First-principles data

Within rSCAN, TiO2 [P6222] (remark: doubtful) is found to have a hole mass (harmonic mean over directions) of 1.735 m_e. In experiments on TiO2 (anatase, I41/amd), the hole mass is 0.8 m_e (298 K).